- Sc3Pd2Hg3 (P-62m): r2SCAN volume 19.8 Å³/atom
- KBaMg2Si2 (P4mm, no. 99): r2SCAN volume 28.1 Å³/atom
- VBe4 (I4/mmm, no. 139): r2SCAN bulk modulus 141 GPa
- Ge-I: HSEsol calculated least direct gap 0.91 eV, calculated band gap with spin-orbit coupling 0.67 eV, density 5.40 g/cm³, energy above competing phases 0 meV/atom; vs measured: density 5.32 g/cm³ (α)
- Ag3BiTe4 (C2/m, no. 12), (11-1)-oriented surface: r2SCAN+rVV10 surface energy 0.48 J/m2
- rutile SnO2 (P42/mnm, no. 136), (101)-oriented surface: r2SCAN+U ionization energy 7.49 eV; vs measured: SnO2 (P42/mnm): ionisation energy 8.6 eV
- W3NiB3 (Cmcm, no. 63), (113)-oriented surface, non-spin-polarized: r2SCAN work function 4.95 eV
- Ti2VMo2 (I4/mmm, no. 139): r2SCAN (remark: the magnetic order is undecided) net magnetic moment 0.00 μB/atom